We ran r2SCAN meta-GGA on V14WAl [Cmmm, orthorhombic] and found that its total magnetic moment per atom is 0.00 μB per atom.
We ran r2SCAN meta-GGA on Y2Sc5 [C2/m, monoclinic] and found that its total magnetic moment per atom is 0.00 μB per atom.
We ran r²SCAN+rVV10 on tolbachite (CuCl2) [C2/m] and found that its total magnetic moment per atom is 0.00 μB per atom.
We ran r2SCAN meta-GGA on CsRb2NpF8 [I-4m2, tetragonal] and found that its total magnetic moment per atom is 0.17 μB per atom.
When TlNiPu2S4 [Cmcm, orthorhombic] is calculated with r2SCAN meta-GGA, the total magnetic moment per atom is 0.00 μB per atom.
We ran r2SCAN meta-GGA on ScZrPd [P4mm, tetragonal] and found that its total magnetic moment per atom is 0.13 μB per atom.
When Ti2Se [C2/m, monoclinic] is calculated with r2SCAN meta-GGA, the total magnetic moment per atom is 0.00 μB per atom.
When Ti6MnTe2 [P-62m, hexagonal] is calculated with r2SCAN meta-GGA, the total magnetic moment per atom is 0.31 μB per atom.
When FeIn2Se4 [I-4] is calculated with r²SCAN+rVV10, the total magnetic moment per atom is 0.00 μB per atom.
We ran r²SCAN+rVV10 on K5ZnO2Te [P4/mmm] and found that its total magnetic moment per atom is 0.09 μB per atom.
When Cs2LiPuBr6 [P-3m1] is calculated with r²SCAN+rVV10, the total magnetic moment per atom is 0.00 μB per atom.
When Ni8Pt6Zn [P-1, triclinic] is calculated with r2SCAN meta-GGA, the total magnetic moment per atom is 0.54 μB per atom.